A surface O atom (bonded to H, and to C of the adsorbate; donating an H bond to O; 1.2 Å above the adsorbate-free surface's top heavy atom) beside reacted CO2 (turned into CHO3 (with OH from the slab, on In and Zn)) on a-InGaZnO4 with OH coverage of 6.9 nm⁻² (surface coverage 0.86 nm⁻²) was studied in r2SCAN+rVV10 (remark: one small patch, and a learned potential made the glass; the surface is metastable, as it has a lower form; other products may be lower), where its interatomic distance between bonded O and H atoms equals 1.01 Å, its bond length between surface O and adsorbate C equals 1.31 Å and its length of the hydrogen bond donated to oxygen, measured between H and the acceptor equals 1.59 Å.